crystal  symmetry  system  theory  remark  result  measured
K2Li8TaNbO10  P1  -  MS2  doubtful: it includes the strain energy of another functional's geometry  heat of formation -2.39 eV/atom  -
rock-salt BaS (110)  -  film 6.8 angstroms in thickness  PBE+D3(BJ)  -  EA 2.34 eV  BaS (cubic, Fm-3m): electron affinity = 0.84 eV (800 K)
PbSn2MgO4  No. 107  -  DFT (LDA)  -  heat of formation -1.73 eV/atom  -
rutile TiO2  P42/mnm  neutral O vacancy, 24-atom cell, O-rich  revPBE  doubtful: it includes the strain energy of another functional's geometry  formation energy E_f 4.62 eV  -
Mo2TaTi  No. 44  -  EAM (force field)  -  volume 16.6 Å^3/atom  -
TaTiCN  No. 160  bismuth replacing tantalum, 1 in every 7 substituted  DFT (r2SCAN)  -  density of electronic states g(E) within roughly 0.4 eV on either side of the Fermi level 0.304 states/eV per atom  -
marcasite-type RuSb2  -  platinum replacing ruthenium, 1 in every 8 substituted  hybrid DFT (HSE06)  -  calculated occupied-unoccupied gap 0.149 eV  -
InSc2N3  No. 71  -  WC  -  calculated smallest direct gap 1.582 eV  -